{"formula": "double perovskite K₂LiAlH₆", "xc": "LDA", "mean electronic relative permittivity": 3.728, "long-wavelength refractive index (mean over directions)": 1.931, "birefringence (extraordinary less ordinary index)": 0.000}
{"formula": "27R-SiC", "sg": "R3m", "case": "under uniaxial strain of +2% in the [0001] direction", "xc": "r2SCAN+D3(BJ)", "mean electronic relative permittivity": 6.675, "long-wavelength refractive index (mean over directions)": 2.584, "birefringence (extraordinary less ordinary index)": 0.078, "observed": "unstrained SiC (3C, F-43m): electronic permittivity = 6.38 (298 K); unstrained SiC (phase not stated): refractive index = 2.68, size of the birefringence = 0.043 (visible)"}
{"formula": "Sr3W2O9", "sg": "R-3m", "xc": "r2SCAN", "mean electronic relative permittivity": 4.414, "long-wavelength refractive index (mean over directions)": 2.101, "birefringence (extraordinary less ordinary index)": -0.114}
{"formula": "RbAcSe₂", "sg": "P6₃/mmc", "case": "in the RbAcTe₂ lattice", "xc": "EV93", "mean electronic relative permittivity": 4.148, "long-wavelength refractive index (mean over directions)": 2.037, "birefringence (extraordinary less ordinary index)": -0.238}